Simulation summary

crystal  symmetry  theory  result
perovskite sodium iron trifluoride  -  r²SCAN+U  magnetic moment 0.00 μB per atom
Hf2AlSi2  P4/mbm  DFT (r2SCAN)  volume 16.6 Å³ per atom